Computed values

r2SCAN meta-GGA gives orthorhombic YPt<sub>10</sub>Bi [#47] an average Bader volume of Y of 14.9 Å3, an average Bader volume of Pt of 18.2 Å3 and an average Bader volume of Bi of 21.4 Å3.
r2SCAN meta-GGA predicts that tetragonal La<sub>2</sub>NiIr<sub>4</sub>P<sub>3</sub> [#115] has an average Bader volume of La of 18.8 Å3, an average Bader volume of Ni of 11.4 Å3, an average Bader volume of Ir of 19.1 Å3 and an average Bader volume of P of 14.5 Å3.
r2SCAN meta-GGA predicts that orthorhombic Ca<sub>2</sub>CuAu<sub>3</sub> [#69] has an average Bader volume of Ca of 13.7 Å3, an average Bader volume of Cu of 18.2 Å3 and an average Bader volume of Au of 28.4 Å3.
r2SCAN meta-GGA predicts that tetragonal Y<sub>2</sub>Sc<sub>2</sub>Ge<sub>2</sub>C [#139] has an average Bader volume of Y of 17.1 Å3, an average Bader volume of Sc of 10.7 Å3, an average Bader volume of Ge of 36.7 Å3 and an average Bader volume of C of 16.3 Å3.
r2SCAN meta-GGA gives hexagonal Sc<sub>6</sub>RuSb<sub>2</sub> [#189] an average Bader volume of Sc of 13.6 Å3, an average Bader volume of Ru of 40.2 Å3 and an average Bader volume of Sb of 39.5 Å3.
r2SCAN+U gives Ba3Mn2PuO9 [P-3m1] an average Bader volume of Ba of 21.1 Å3, an average Bader volume of Mn of 7.2 Å3, an average Bader volume of Pu of 14.5 Å3 and an average Bader volume of O of 12.4 Å3.
r2SCAN+U predicts that trigonal KCoTc<sub>2</sub>O<sub>8</sub> [#147] has an average Bader volume of K of 19.5 Å3, an average Bader volume of Co of 8.8 Å3, an average Bader volume of Tc of 11.8 Å3 and an average Bader volume of O of 16.8 Å3.
r2SCAN meta-GGA predicts that tetragonal Ta<sub>3</sub>Mn<sub>2</sub> [#123] has an average Bader volume of Ta of 15.6 Å3 and an average Bader volume of Mn of 13.9 Å3.
r2SCAN meta-GGA gives Ti6InGe [Amm2] an average Bader volume of Ti of 14.3 Å3, an average Bader volume of In of 26.2 Å3 and an average Bader volume of Ge of 24.8 Å3.
r2SCAN meta-GGA gives tetragonal LaNiCuGa<sub>2</sub> [#129] an average Bader volume of La of 21.6 Å3, an average Bader volume of Ni of 15.7 Å3, an average Bader volume of Cu of 17.2 Å3 and an average Bader volume of Ga of 17.5 Å3.
r2SCAN+rVV10 gives orthorhombic BaLaCuTe<sub>3</sub> [#63] an average Bader volume of Ba of 28.7 Å3, an average Bader volume of La of 22.8 Å3, an average Bader volume of Cu of 17.1 Å3 and an average Bader volume of Te of 43.3 Å3.
r2SCAN meta-GGA gives orthorhombic LaZn<sub>10</sub>Al<sub>2</sub> [#69] an average Bader volume of La of 21.9 Å3, an average Bader volume of Zn of 16.1 Å3 and an average Bader volume of Al of 13.0 Å3.
r2SCAN meta-GGA predicts that hexagonal Ce<sub>3</sub>AgGeS<sub>7</sub> [#173] has an average Bader volume of Ag of 17.7 Å3, an average Bader volume of Ce of 20.1 Å3, an average Bader volume of Ge of 12.0 Å3 and an average Bader volume of S of 26.2 Å3.
r2SCAN+U predicts that orthorhombic BaFe<sub>3</sub>(PO<sub>4</sub>)<sub>3</sub> [#74] has an average Bader volume of Ba of 24.5 Å3, an average Bader volume of Fe of 9.0 Å3, an average Bader volume of P of 2.8 Å3 and an average Bader volume of O of 14.5 Å3.
r2SCAN meta-GGA predicts that Ti2NiZn [P4/mmm] has an average Bader volume of Ti of 11.1 Å3, an average Bader volume of Ni of 17.3 Å3 and an average Bader volume of Zn of 18.2 Å3.
r2SCAN meta-GGA gives orthorhombic SrZnOS [#61] an average Bader volume of Sr of 18.2 Å3, an average Bader volume of Zn of 12.6 Å3, an average Bader volume of O of 16.3 Å3 and an average Bader volume of S of 30.8 Å3.